DFT results

Calculations on substitutional Cl on the O site in CaO with r2SCAN with HSE06 band edges (remark: further charges may be stable) yield a transition level ε(+/0) measured from the VBM of 5.27 eV and a donor ionization energy (+/0) of 0.04 eV.